Calculated properties

r²SCAN gives interstitial Be (Be_i) diffusion in Ti2AlN in P63/mmc a magnetic moment of Be (in the lowest state) of 0 μB, a relaxation volume (in the lowest state) of 4.1 Å³, a shortest Be-Al distance (in the lowest state) of 2.15 Å and a shortest Be-Ti distance (in the lowest state) of 2.73 Å.
r²SCAN predicts that Be_i in amorphous Ta39Al14N47 (inserted into the largest voids, then relaxed, average over sites) (remark: a learned potential made the glass) has a magnetic moment of Be (at rest) of 0 μB and a distance from Be to its nearest atom (at rest) of 1.65 Å.